compound; symmetry; system; theory; remark; result; expt.
Al3BP3Sb; Amm2; -; DFT-HSE06; -; calculated direct band gap 1.568 eV; -
RbRuS2; C2/c; at 6 GPa; DFT (LDA); doubtful: the average over energy may be far from the value at the Fermi level itself, and can even change the other way; average DOS within approximately ±0.2 eV of the Fermi level 0.525 states/eV per atom; -
Mg4Zn2S3Te3; P3m1; in the Cd4Zn2S3Te3 lattice; DFT-PBEsol; -; Debye temperature ΘD from the average sound velocity 250.7 K; -
KMgBiI6; P312; -; r2SCAN+rVV10; -; cell volume per atom 42.5 Å³/atom; -
ZrMnIr; Imma; -; PBEsol+DMFT; -; "largest lasting magnetic moment of any d shell in the paramagnetic regime 1.851 μB; largest instantaneous d-shell magnetic moment 2.637 μB; QP mass enhancement 2.973"; -
hexagonal-diamond germanium; -; strained +3% in shear between [0001] and [1-100]; DFT (LDA); -; "E_strain 2.478 meV/atom; τ 1.187 GPa"; -
Y2OS2; P4/nmm; -; HISS; -; calculated direct band gap 0.911 eV; -
fergusonite LaNbO4; C2/c; +2.25% shear strain between [100] and [010]; DFT-r2SCAN; doubtful; electron effective mass 1.33 m_e; -
TiCoPtZn; F-43m; in the TiCoNiZn lattice; DFT-HSE06; -; magnetic moment 0.25 μ_B/atom; -
ordered In0.6Al0.4As; R-3m; -; DFT-r2SCAN; -; "density ρ 6.091 g/cc; ⟨dNN⟩ 2.720 Å; a 3.908 Å; cell length c 47.81 Å; average of the 6 shortest interatomic distances from the As site 2.765 Å"; -
elemental gallium (Ga); Pa-3; -; HSE12s; doubtful; average DOS within approximately ±0.2 eV of the Fermi level 0.353 states/eV per atom; -
Ti5Pb; Cmmm; +0.5% biaxial strain in the (001) plane; DFT-PBEsol; -; cell volume per atom 17.7 Å³/atom; -
Sn3Si3N8; C2; +1.5% uniaxial strain along [001], other dimensions held; DFT-HSE06; -; "⟨dNN⟩ 1.802 Å; shortest Si–neighbor distance in the first coordination shell 1.709 Å; longest Si–X distance (X = first-shell neighbor) 1.809 Å"; -
M'-lutetium orthotantalate; -; +1.5% biaxial strain parallel to (010), zero out-of-plane strain; SCAN; -; hole effective mass mh* harmonically averaged over directions 1.395 m_e; -
silicon(IV) oxide (SiO2); P6_222; under uniaxial strain of +1.6% in the [0001] direction, other dimensions fixed; DFT-r2SCAN; -; "E_strain 1.964 meV/atom; σ (uniaxial, tension positive) 3.329 GPa"; -
Sc2InS; R-3m; -; MS2; -; calculated band gap Eg 0.00 eV; -
NbCo3; Fm-3m; in the NbCu3 lattice; WC; -; magnetic moment 0.99 μ_B/atom; unstrained NbCo3 (C15, Fd-3m): saturation moment per atom 0.128 μB
Ni2Ga2Se5; P-3m1; -; rVV10; -; "stiffness matrix element C33 64.50 GPa; stiffness matrix element C44 11.88 GPa; Poisson's ratio νH in the Hill approximation 0.301"; -
Ga4B2As5Sb; P3m1; -; BEEF-vdW; without LO-TO splitting; highest phonon wavenumber at q = 0 (without LO–TO splitting) 626 1/cm; -
Cd2Pb3S3Se2; Imm2; -; DFT-PBEsol; -; enthalpy of formation -0.50 eV per atom; -
CrFe3; Pm-3n; -; MS-B86bl; doubtful; "average DOS within approximately ±0.2 eV of the Fermi level 0.608 states/eV per atom; spin polarisation in the vicinity of the Fermi level -25.17 %; maximum site-projected spin moment 2.563 μB"; -
ScFeSb; P63mc; -; DFT-PBEsol; -; magnetic moment 0.47 μ_B/atom; -
Fe3N2; R-3c; spins parallel; DFT-PBEsol; -; calculated band gap Eg 0.00 eV; -
Be2Sn2P3As; C2; -; vdW-DF2; -; lowest zone-center optical phonon frequency (negative if imaginary) 95.11 1/cm; -
Cs3CuGe4; Pmmn; -; DFT-PBEsol; -; enthalpy of formation -0.21 eV per atom; -
Pd5Ni4; Immm; nonmagnetic calculation; rMS-RPBEl; doubtful: it includes the strain energy of another functional's geometry; energy with respect to the ferromagnetically initialized state 206.9 meV per Ni atom; -
Mo2PdNiSi2; F-43m; -; DFT-r2SCAN; -; "density ρ 7.333 g/cc; ⟨dNN⟩ 2.393 Å; a 11.44 Å; average of the 8 shortest interatomic distances from the Pd site 2.553 Å"; -
Ti3NbRu3Co; P4mm; -; DFT-PBEsol; -; "shear sound speed (polycrystalline) 3.188 km/s; Debye temperature ΘD from the average sound velocity 439.9 K"; -
In2AlPAs2; P3m1; at 6 GPa; MS1; -; electron effective mass 0.09 m_e; -
Co2NiAg3; P3m1; -; MGGAC; -; "average DOS within approximately ±0.2 eV of the Fermi level 0.667 states/eV per atom; spin polarisation in the vicinity of the Fermi level -59.66 %; maximum site-projected spin moment 2.023 μB"; -
La4Zn4Al3In; Pm; under uniaxial strain of -2.25% in the [100] direction, other dimensions fixed; DFT-PBEsol; -; calculated band gap Eg 0.00 eV; -
Ru4Rh3Co; Pm; +1.6% biaxial strain parallel to (001), zero out-of-plane strain; DFT-PBEsol; -; magnetic moment 0.23 μ_B/atom; -